DFT results

When W2VS4Se2 [Cm] is calculated with DFT-PBE (remark: doubtful: it includes the strain energy of another functional's geometry), the E_f is -0.75 eV per atom.